crystal, space group, theory, E_f [eV/atom]
tetragonal CrGaSbO6, "P42nm, tetragonal", r2SCAN+U, -1.93
Ag2CdGeTeSe3, P1, r2SCAN+rVV10, -0.30